[RPBE on rescaled r2SCAN geometries] titanium disilicide [Cmcm, no. 63], Oᵢ center, ground-state configuration, O adjacent to 2 Si and 2 Ti, O₂ gas as the O reservoir (remark: not checked against measurements): energy of solution ΔE_sol (ZPE not included) = -0.23 eV, energy of solution corrected for zero-point vibrations using r2SCAN frequencies = -0.18 eV